{"formula": "atomic C adsorbed on Sc/Si-terminated ScSi(010) (axes c < a < b)", "xc": "rev-vdW-DF2", "remark": "this method missed its lab check", "formation energy relative to CH₄(g) and H₂(g) [eV]": 2.24}
{"formula": "gaseous Co(tBu-dad)", "case": "name: (1,4-di-tert-butyl-1,4-diazabutadiene)cobalt", "xc": "ωB97X-D3(BJ)", "remark": "a ground state's spin is unsure", "zero-point energy correction [eV]": 7.866}